formula & space group & measured & functional & remark & net spin moment [Bohr magnetons per atom] \\
\hline
SrKAs & P4/nmm, no. 129 & - & r²SCAN & - & 0.00 \\
L21 TiCo₂Ge & - & saturation moment per atom = 0.485 μB (L2_1) & r²SCAN & - & 0.50 \\
MnLaSiF & R3̄m, no. 166 & - & r²SCAN & - & 0.00 \\
Heusler Co2MnSi & Fm-3m & saturation moment per atom = 1.25 μB (L2_1 Heusler) & r²SCAN & - & 1.25 \\
Mn₂Y₂O₃Se₂ & I4/mmm, no. 139 & - & r²SCAN & - & 0.00 \\
Mn₂La₂O₃Se₂ & I4/mmm, no. 139 & - & HSE06 & - & 0.00 \\
Co₂Be₃S₅ & I4̄m2, no. 119 & - & r²SCAN & - & 0.00 \\
Y2Mn2GaSi & P4mm & - & r²SCAN & - & 0.00 \\
Co₂NiMg₂Se₅ & P4̄m2, no. 115 & - & r²SCAN & - & 0.00 \\
beryllium aluminate & Fd3̄m, no. 227 & - & r²SCAN & - & 0.00 \\
lithium hafnate & C2/c, no. 15 & - & PBE & - & 0.00 \\
AlNi₄Sc & P6̄m2, no. 187 & - & r²SCAN & - & 0.00 \\
rutile-type iron(II) fluoride & - & FeF2 (amorphous): saturation moment per atom = 1.3 μB (film, approximate; saturated at high field, below 21 K, magnetization) & r2SCAN+U & - & 0.00 \\
VCrO₃ & R3m, no. 160 & - & r2SCAN+U & - & 1.00 \\
t-lithium iron(III) oxide & Pna2₁, no. 33 & - & r2SCAN+U & - & 0.00 \\
CsCo2S2 & I4/mmm & - & r²SCAN & the magnetic order is undecided & 0.00 \\
CsCaBi & P4/nmm & - & r²SCAN & - & 0.00 \\
IrMn₂Te & P4/nmm, no. 129 & - & r²SCAN & - & 0.00 \\
anti-Ruddlesden-Popper Ca4Sb2O & I4/mmm & - & r2SCAN+rVV10 & - & 0.00 \\
B2 FeTi & - & - & r²SCAN & - & 0.00 \\
MoCrO₃ & R3̄, no. 148 & - & HSE06 & - & 0.00 \\
ZrFeF₆ & Immm, no. 71 & - & r2SCAN+U & - & 0.00 \\
α-chromium(III) oxide & - & - & r2SCAN+U & - & 0.00 \\
Cr₂NdAsO & I4₁/amd, no. 141 & - & BEEF-vdW & 4f moments left out & 0.00 \\
BeMn₂Ti & Fm3̄m, no. 225 & - & r²SCAN & - & 0.96 \\
CrFe₃O₆ & R32, no. 155 & - & r2SCAN+U & - & 0.00 \\
MnNiAs & F-43m & - & PBE & - & 1.33 \\
MnKTe₂ & I4̄m2, no. 119 & - & r²SCAN & - & 1.00 \\
Co₂FeTi & Fm3̄m, no. 225 & - & r²SCAN & - & 1.43 \\
Mn₂LaO₆ & P3̄1m, no. 162 & - & r²SCAN & - & 0.56 \\
AlMn₂NaO₄ & I4̄2m, no. 121 & - & r²SCAN & - & 0.00 \\
NiCoHf & I4mm, no. 107 & - & r²SCAN & the magnetic order is undecided & 0.38 \\